formula; symmetry; case; method; remark; result
LaNiSi2; Cmcm; -; revTPSS; -; "crystallographic density Dx 6.00 g cm⁻³; density of states at the Fermi energy 0.45 per eV per atom"
ordered Hf0.4Zr0.2Ti0.4OsIrAl(116); #119; -; r²SCAN; -; surface energy per unit area 2.88 J/m²
Tl3Y5O12; Pba2; -; HSE; -; V/N 14.8 Å³ per atom
PbLa3Sb4Se4S8; #1; -; r2SCAN+rVV10; -; "crystallographic density Dx 5.45 g cm⁻³; formation energy ΔEcp relative to the most competing phases 73 meV per atom; density of states at the Fermi energy 0.32 per eV per atom"
In2AlP3; Imm2; -; DD-RSH-CAM with spin-orbit coupling; -; computed Eg 2.20 eV
BePdSe2; #131; -; r²SCAN; -; bulk modulus B0 85 GPa
Ta12SnSe3; #99; -; r2SCAN+rVV10; -; "crystallographic density Dx 14.09 g cm⁻³; formation energy ΔEcp relative to the most competing phases 57 meV per atom; crystal binding energy relative to isolated atoms 7.26 eV per atom; density of states at the Fermi energy 0.58 per eV per atom"
CoAl3O6(10-1); #7; no spin; r²SCAN; may be polar; surface energy per unit area 2.01 J/m²